First-principles data

At the DFT (r2SCAN) level, the 10 O atoms (those within 4 Å of the defect) at interstitial H (charge -1; as H on metal; nearest metals Zn at 1.6 Å, Zn at 1.7 Å, Zn at 2.9 Å, Zn at 3.1 Å and In at 3.3 Å) in amorphous InGaZnO4 of low density (5.53 g/cm³) (remark: not checked against measurements; a learned potential made the glass; usually not the lowest form at this charge; without the cell's charged background, about 0.2 eV higher per unit of positive charge) shows a mean initial-state O 1s binding-energy shift (relative to the same atoms without the defect) of -0.20 eV.